Calculated properties

According to DFT-PBEsol, one adsorbed Cu atom at a B-type step (triangular microfacet) of Cu(111) with an alternating Cu–Sn step edge (remark: the same calculation in r2SCAN+rVV10 missed its lab check on metal adatoms; the adatom is metastable, as it's lower once it enters or rearranges the surface; the added element's arrangement is assumed) has an adsorption energy at the step foot, relative to the free atom (negative = bound) of -3.675 eV. At the DFT-PBEsol level, a single Ta adatom at a type-A step edge (square microfacet) of Ru(0001) (remark: the same calculation in r2SCAN+rVV10 missed its lab check on metal adatoms) shows an adsorption energy at the step foot, relative to the free atom (negative = bound) of -9.660 eV.